{"compound": "gas-phase reaction GeF4(CO) → GeF4 + CO", "method": "ωB97M(2)//PBE0-D3(BJ)", "remark": "not checked against measurements; a ligand is only loosely held", "BDE at 298 K [kJ mol⁻¹]": 5.7}
{"compound": "amorphous Al₂O₃ with 7.2 OH/nm²", "system": "reaction Mo(CO)6 → Mo(CO)5* + CO at a full inhibitor layer of methanesulfonic acid (bound by MeSO3H + OH* → CH3SO3* + H2O; 3.6 per nm²), supercell area 1.11 nm², p_gas = 10 Pa", "method": "transition-state theory on rev-vdW-DF2//r2SCAN+rVV10", "remark": "not checked against measurements; an unconfirmed saddle; one patch of a glass that a learned potential made; the slab has a lower form; with estimated vibrations", "common logarithm of the forward reaction rate coefficient (per second, from the adsorbed state) at 250 °C": -13.4}
{"compound": "amorphous Ta₂O₅ with 4.7 OH/nm²", "system": "reaction O-H* + HfCp2Me2 → O-Hf(C5H5)Me2* + CpH (HfCp2Me2 = bis(cyclopentadienyl)dimethylhafnium), simulation cell cross-section 1.27 nm²", "method": "r2SCAN+rVV10", "remark": "this method missed its lab check on barriers; one patch of a glass that a learned potential made; the slab has a lower form", "activation energy from the adsorbed state [eV]": 1.42, "ΔE_TS (vs. separated reactants) [eV]": 0.03}
{"compound": "α-quartz SiO2", "space_group": "P3221", "system": "Al on Si's site, charge 0, spin 1/2, about C1 symmetry, nucleus: O with 1 Si at 1.59 Å and 1 Al at 1.69 Å, 2.76 Å from the atom with the most spin", "method": "DFT-HSE06", "remark": "HSE06, which gave the structure, may spread the hole too far", "smallest-magnitude principal value of the ¹⁷O hyperfine tensor [MHz]": 5.94, "¹⁷O HFC principal value A_ii (second largest in magnitude) [MHz]": 6.28, "largest-magnitude principal value of the ¹⁷O hyperfine tensor [MHz]": -21.3, "core spin-polarisation contribution to A_iso(¹⁷O) [MHz]": 7.54}
{"compound": "tin at the (110) twist boundary (Σ3) of bcc molybdenum", "system": "occupying Mo lattice sites, 4.75 solutes per nm²", "method": "PBEsol + Landauer transport", "remark": "the same calculation in r2SCAN missed its lab check on pure metals' clean boundaries; may not be converged", "excess specific resistance relative to the clean boundary [fΩ m²]": 0.597, "specific resistance [fΩ m²]": 1.34, "R̄ [%]": 61.6, "Landauer conductance per unit area [×10¹⁵ S/m²]": 0.4603}
{"compound": "interstitial H defect in the near-interface region of an Al₂O₃/4H-SiC(0001) stack", "system": "4.9 Å into the amorphous Al2O3 from interface 1, the Si face, (0001), of 4H-SiC against Al2O3, bonded to 1 O at charge +1, bonded to 2 Al at charge -1", "method": "TASK", "remark": "one site in one model; its depth differs with its charge; the same calculation in HSE06 missed its lab check", "E(+1/-1) − E_V in terms of the 4H-SiC valence band edge [eV]": 1.81}
{"compound": "Si dangling bond (backed by three O) with P in place of the Si near the interface of SiO2 on Si(001)", "system": "3.1 Å from interface 1 on the amorphous SiO₂ side", "method": "HISS", "remark": "one site in one model; not checked against measurements", "passivation reaction energy (negative if exothermic) exchanging atoms with black P and Si (Fermi level at mid-gap of Si) [eV]": 0.77}
{"compound": "amorphous InGaZnO4 of low density (5.24 g/cm³)", "system": "O atom (neighbours Ga at 1.87 Å (which has 4 O), In at 2.03 Å (5 O), In at 2.19 Å (5 O); 2.39 Å from the defect) at an O vacancy (charge +2; the missing O was bonded to 1 In and 2 Zn; nearest metals Zn at 2.2 Å, In at 2.4 Å, Zn at 3.0 Å, Ga at 3.1 Å and Ga at 3.2 Å)", "method": "r2SCAN ΔSCF", "remark": "not checked against measurements; a learned potential made the glass; without the cell's charged background, about 0.2 eV higher per unit of positive charge", "O 1s core-level binding energy shift relative to the O average in the defect-free film [eV]": 0.76}
{"compound": "delta-ZnCl₂ (100)", "system": "reaction Zn* + 2 Cl* + HNMe2(g) → Zn vacancy + ZnCl(NMe2)(g) + HCl(g) at a top Zn atom (originally bonded to 4 Cl), 1.82 nm^2 surface supercell", "method": "r2SCAN+rVV10", "remark": "this method missed its lab check on which materials etch", "overall reaction energy, normalized per atom removed [eV]": 3.85}
{"compound": "3C-silicon carbide", "system": "Ag dopant on a C site (AgC), defect charge of +3", "method": "DFT-HSE06", "remark": "from a small supercell, whose images affect the defect strongly", "Ag self-force constant (same in all directions) [eV/Å²]": 12.4}
{"compound": "an N dangling bond (backed by two Si) with added H near the interface of SiO2 on Si3N4", "system": "4.4 Å into the amorphous Si3N4 from interface 1", "method": "DFT-HSE06", "remark": "one site in one model; a lower structure may be missing; not checked against measurements", "passivation reaction energy referenced to H₂ molecules, with the Fermi level at mid-gap of amorphous Si₃N₄ (negative = exothermic) [eV]": -1.69}
{"compound": "the gas-phase reaction SiBr3 → SiBr2 + Br", "method": "ωB97M-V//PBE0-D3(BJ)", "BDE at 298 K [kJ mol⁻¹]": 193.1, "free energy change ΔG for the reaction at 298 K, 1 bar [kJ mol⁻¹]": 155, "free energy change ΔG for the reaction at 500 K, 1 bar [kJ mol⁻¹]": 129, "free energy change ΔG for the reaction at 700 K, 1 bar [kJ mol⁻¹]": 103}
{"compound": "amorphous In-Ga-Zn oxide (In:Ga:Zn = 3:1:1)", "system": "In atom (bonded to 5 O and 1 H; to 5 O without the defect; 2.17 Å from the defect) at interstitial H (charge -1; as H on metal; nearest metals In at 1.8 Å, In at 2.2 Å, Ga at 2.9 Å, In at 3.0 Å and Zn at 3.7 Å)", "method": "DFT-r2SCAN", "remark": "not checked against measurements; a learned potential made the glass; usually not the lowest form at this charge; includes a lasting rearrangement of the glass; without the cell's charged background, about 0.2 eV higher per unit of positive charge; with the core hole its sign may differ", "initial-state In 1s core-level shift (CLS) from the mean In binding energy in the defect-free film [eV]": 0.09, "initial-state In 1s core-level binding energy shift relative to the same atom in the defect-free structure [eV]": -0.16}
{"compound": "H-elimination step cyclo[CH(O)CH₂CH₂CHCHCH₂CH₂CH]* → cyclo[CCH₂CH₂CH(O)CHCH₂CH₂CH]* + H* on an Rh(211) slab", "method": "RPBE//rev-vdW-DF2", "barrier height from the adsorbed reactant to the transition state [eV]": 0.44}
{"compound": "clean C54-TiSi₂(001)", "system": "reaction HfCp2Cl2 → Hf(C5H5)2Cl* + Cl* (HfCp2Cl2 = dichlorobis(cyclopentadienyl)hafnium), simulation cell cross-section 1.57 nm²", "method": "r2SCAN+rVV10", "remark": "the slab has a lower form", "Bader charge of the reacting Ti atom at the transition state [e]": 1.38, "Bader charge of the reacting Hf atom at the transition state [e]": 2.07, "Bader charge of the reacting Cl atom at the transition state [e]": -0.71}
{"compound": "gas-phase dissociation Ir(C5Me5)(C2H4)2⁻ → Ir(C2H4)2 + C5Me5⁻", "method": "ωB97M-V//ωB97X-D3(BJ)", "remark": "not checked against measurements; more diffuse functions might bind the anion more; the ion is at best metastable; a dipole-bound anion wouldn't show in this basis", "reaction energy for dissociation at 0 K [eV]": 1.82}
{"compound": "GaN(101̄0) fully covered with Ga–NH₂ and N–H groups (one adsorbate per top-layer Ga or N)", "system": "band of the N-H stretch of weakly hydrogen-bonded NH bonded to three Ga (6 modes per cell), supercell cross-section 1.0 nm²", "method": "rev-vdW-DF2", "intensity-weighted mean harmonic frequency [cm^-1]": 3219}
{"compound": "the gas-phase ion-pair formation e⁻ + InH(NH2)2 → In(NH2)2⁺ + H⁻ + e⁻", "method": "CCSD(T)//ωB97X-D3(BJ)", "remark": "not checked against measurements", "thermochemical onset at 0 K [eV]": 9.02}
{"compound": "atomic O adsorbed on fluorinated bixbyite Y2O3(111), with 9.3 F per nm²", "system": "surface coverage 0.52 /nm²", "method": "r2SCAN+rVV10", "remark": "one of several forms of this termination", "Q_Bader(adsorbate), net [e]": -0.64, "vacuum level shift upon adsorption [eV]": 0.13, "size of the Hirshfeld-partitioned spin moment on the adsorbed species [μB]": 0.00}
{"compound": "missing O atom near the interface of amorphous HfO₂ with amorphous InGaZnO₄", "system": "0.0 Å into the amorphous HfO2 from interface 1, total charge +1, reaction: H in the O vacancy → the vacancy + H on a nearby anion", "method": "DFT-HSE06", "remark": "one path at one site in one model; an end point may not be fully relaxed; may include a change elsewhere in the stack; more than one step, with one saddle converged; the path dips below its start; not checked against measurements", "forward energy barrier [eV]": 1.26}
{"compound": "Al₂Sc", "space_group": "Fd3̄m, #227", "system": "vacant Al site (VAl)", "method": "RPBE + dilute-defect thermodynamics with r2SCAN vibrations", "remark": "the same calculation in r2SCAN missed its lab check on diffusion in compounds", "log10 c_eq (per lattice site) at 400 °C, stoichiometric composition": -9.6, "log10 of the equilibrium defect concentration per lattice site at 400 °C with 0.2 at.% excess Al": -11.7, "log10 of the equilibrium defect concentration per lattice site at 400 °C with 0.2 at.% excess Sc": -7.4}
{"compound": "the reaction Ru(dmbd)(CO)3* → Ru(CO)3* + dmbd* on Ru(0001) precovered with 0.6 dmbd per nm²", "system": "1.59 nm² cell, dmbd: 2,3-dimethylbutadiene", "method": "rev-vdW-DF2", "remark": "DFT didn't follow the whole path", "Ru-C bond length in the transition state (breaking bond) [Å]": 2.16, "rigid-slab imaginary frequency at the first-order saddle point, given as a positive number [cm^-1]": 69, "Q_ads^TS (Bader, net) [e]": -1.55, "zero-point energy correction to the forward activation energy [eV]": -0.06}
{"compound": "copper", "space_group": "Fm3̄m, #225", "system": "freestanding 1.86 nm thick membrane with (111) surface orientation, made, 9 atomic layers thick, top surface covered by an ordered oxygen overlayer at 9 atoms nm⁻²", "method": "DFT-r2SCAN", "remark": "magnetic here, unlike the bulk, perhaps spuriously", "relaxed d_1,2 (top layer = 1) [Å]": 2.101, "relaxed d_2,3 (top layer = 1) [Å]": 2.062, "relaxed d_3,4 (top layer = 1) [Å]": 2.070}
{"compound": "monoclinic P21/c ZrO₂ co-doped with Al (6.25%) and Ta (6.25%) on the cation sublattice", "system": "relaxed lattice parameters and positions (zero stress), one Zr₂₈Al₂Ta₂O₆₄ SQS, no configurational averaging", "method": "DFT (LDA)", "mean static relative permittivity at constant strain": 19.7, "lowest principal low-frequency permittivity at constant strain, electronic plus ionic": 16.3, "intermediate principal component of the static permittivity tensor (clamped)": 20.6, "largest principal low-frequency dielectric constant, clamped (fixed strain)": 22.3}
{"compound": "an isolated pair of neutral Ni and Lu atoms", "system": "lowest electronic state found, head-on collision, by centre-of-mass energy", "method": "scalar-relativistic CCSD(T)", "remark": "not checked against measurements", "distance of closest approach at 1 eV [Å]": 1.674, "distance of closest approach at 3 eV [Å]": 1.600, "distance of closest approach at 10 eV [Å]": 1.453, "distance of closest approach at 300 eV [Å]": 0.842}
{"compound": "gas-phase reaction MgCp(SH) → MgCp + SH", "method": "a collision-limit estimate on ωB97M-V//PBE0-D3(BJ)", "remark": "not checked against measurements", "log10(k∞,max/s⁻¹) at 200 °C": -24.2, "log10(k∞,max/s⁻¹) at 300 °C": -17.2, "log10(k∞,max/s⁻¹) at 400 °C": -12.2}
{"compound": "near-interface N-Si2 dangling bond in the Si₃N₄/Si(001) system", "system": "0.1 Å into the amorphous Si3N4 from interface 1, total charge 0, reaction: N• + H2 → N-H + H", "method": "DFT-r2SCAN", "remark": "one path at one site in one model; the released atom ends up bonded, not free; a carrier stays in the bands, so the reacting atoms have another charge; not checked against measurements", "forward energy barrier [eV]": 0.58, "energy of the transition state relative to the final state [eV]": 1.34, "ΔE_rxn [eV]": -0.76}
{"compound": "an O vacancy in amorphous Ga-Zn oxide (Ga:Zn = 5:1)", "system": "174-atom sample no. 8, Fermi level at the conduction band minimum, against ½O2", "method": "DD-PBE0", "remark": "a learned potential made the glass; not checked against measurements", "defect formation energy at the lowest-energy site, q = +2 [eV]": 4.50, "defect formation energy at the lowest-energy site, q = 0 [eV]": 3.05}
{"compound": "AlMe2Cl adsorbed on TiN(111), with a full layer of O in the places of the next N", "system": "molecularly adsorbed at 1.08 per nm²", "method": "r2SCAN+rVV10", "remark": "partly dissociated, with a bond stretched by over 18%; an idealized termination; a bond of the surface opens", "Q_Bader(adsorbate), net [e]": 0.24, "change in work function on adsorption (ΔΦ) [eV]": -0.59}
{"compound": "Σ15 (5-12)[11-2] symmetric tilt grain boundary in CsCl-type RuAl", "method": "DFT-PBEsol", "remark": "not checked against measurements", "GBE (grain boundary energy) [J/m^2]": 1.703}
{"compound": "amorphous Ga2O3", "system": "O atom (bonded to 3 Ga at 1.83 to 2.07 Å), defect-free, quenched sample 3", "method": "r2SCAN with semicore states", "remark": "such values missed their lab check; a learned potential made the glass", "oxygen-17 quadrupolar coupling C_Q [MHz]": 4.32}
{"compound": "reaction Zr(N(CH3)2)* + H* → Zr* + HN(CH3)2* on Si-terminated ZrSi2(021) (axes c < a < b)", "method": "RPBE//rev-vdW-DF2", "remark": "this method puts whole depositions too far uphill", "reaction energy for separately adsorbed reactants and products [eV]": 1.29}